Calculated properties

| crystal | space group | case | theory | average nearest-neighbour interatomic distance [Å] | d_min(W–first shell) [Å] | maximum first-shell W–neighbour separation r_max [Å] |
|---|---|---|---|---|---|---|
| hexagonal WC | P-6m2 | +2.4% uniaxial strain along [1-100], other dimensions held | DFT-r2SCAN | 2.210 | 2.210 | 2.226 |